Formula & Symmetry & System & Theory & Remark & Result \\
\hline
AgAlTe2 & I-42d & P substituting for Al, 1 in 8 & r2SCAN meta-GGA & - & unit cell dimension a 6.386 angstrom; lattice parameter c 12.14 angstrom; mean distance between the dopant and its 4 nearest neighbours 2.721 angstrom; relative change in mean atomic volume 0.660 % \\
AgMn$_4$Pd$_5$ & No. 123 & - & r2SCAN meta-GGA & not the ground state & unit cell dimension a 3.167 angstrom; lattice parameter c 15.21 angstrom \\